Computed values

- Ti₃Ta₃Sn₂ in R32, No. 155: DFT (r2SCAN) magnetization M 0.25 μB/atom
- AcPdScSe₃ in P2₁/m, No. 11: DFT (r2SCAN) ΔE_f -1.77 eV atom⁻¹
- SrLa₂AlN in P4/mmm, No. 123: r2SCAN+rVV10 unscreened free-carrier plasma energy ħω_p 2.10 eV, lowest-energy plasmon 10.91 eV, solar absorptance of an opaque sample 52 %, VLT (10 nm film) 32 %, energy width ΔE of the hyperbolic window 0.00 eV, average interband ε₂ between 800 and 2500 nm 18
- Zn₃B₇O₁₃Cl in R3c, No. 161: r2SCAN+SOC spin splitting of the valence band 0.00 meV, spin splitting of the conduction band 0.00 meV
- La₃Fe in P-1, No. 2: DFT (r2SCAN) lanthanum 5d density of states at the Fermi energy per eV per lanthanum atom 0.71, lanthanum 4f density of states at the Fermi energy per eV per lanthanum atom 0.067, iron 3d density of states at the Fermi energy per eV per iron atom 0.40
- TlPbNdBr6 in P-31c: hybrid DFT (HSE06) (remark: 4f levels left out) theoretical energy band gap 4.25 eV
- CdSbCl in Ima2, No. 46: r2SCAN+rVV10 electron effective mass m_n* (density of states) 0.38 m_e, N_C (300 K) 5.8e+18 per cm³, spacing of the two lowest CBs 1.38 eV, hole mass 0.27 m_e, density-of-states mass m_d* for holes 0.43 m_e, effective density of states in the valence band at 300 K 7.1e+18 per cm³
- C₁₄H₈Cl₅O₃PS in P-1, No. 2: r2SCAN+rVV10 shifted to the HSE06 gap n_∞ 1.77, high-frequency dielectric constant 3.14, optical constant n at 589 nm 1.81, optical anisotropy Δn in the long-wavelength limit 0.289, birefringence at 589 nm 0.320, Abbe coefficient 28
- La₂Pt₃As in Fmmm, No. 69: DFT (r2SCAN) theoretical E_g (with SOC) 0.00 eV
- Pt₄CuSn in C2/m, No. 12: DFT (r2SCAN) n(Pt 5d) per atom summed over filled states 9.1, barycentre of the filled part of the Pt 5d band referenced to the Fermi energy -3.09 eV, n(Cu 3d) per atom summed over filled states 9.7, barycentre of the filled part of the Cu 3d band referenced to the Fermi energy -2.55 eV, n(Sn 5s) per atom summed over filled states 1.3, barycentre of the filled part of the Sn 5s band referenced to the Fermi energy -8.89 eV
- Rb₂Se₂S in Cmc2₁, No. 36: r2SCAN+rVV10 shifted to the HSE06 gap n_∞ 2.10, high-frequency dielectric constant 4.41, optical constant n at 589 nm 2.37, optical anisotropy Δn in the long-wavelength limit 0.474, birefringence at 589 nm 0.705, energy at which direct absorption first reaches 1 per micrometre 2.13 eV
- PaAmO₄ in P4/mmm, No. 123: r2SCAN shifted to the HSE06 gap refractive index for 589 nm light polarised normal to the c axis 2.44, index of refraction along c at a wavelength of 589 nm 2.46
- C₁₁H₁₂N₂O₃S in P-1, No. 2: r2SCAN+rVV10 electron effective mass m_n* (density of states) 13 m_e, N_C (300 K) 1.2e+21 per cm³, spacing of the two lowest CBs 0.00 eV, hole mass 13 m_e, density-of-states mass m_d* for holes 15 m_e, effective density of states in the valence band at 300 K 1.4e+21 per cm³
- Sr3InRhO6 in R-3c: DFT (r2SCAN) m_h (∥ ab) 7.7 m_e, hole mass parallel to the c-axis 1.6 m_e
- MgSb₂Se₄ in C2/m, No. 12: r2SCAN+rVV10 hole effective mass at 3 degrees from the direction perpendicular to the ab plane 0.40 m_e, effective hole mass along a direction 3° from the a axis 0.74 m_e, effective hole mass parallel to b 2.0 m_e
- La₆P₅S in C2/m, No. 12: r2SCAN+rVV10 σ_abs/V for a small spherical nanoparticle in water at λ = 400–700 nm 10 μm²/μm³, σ_abs/V for a small spherical nanoparticle in water at λ = 700–1350 nm 2.8 μm²/μm³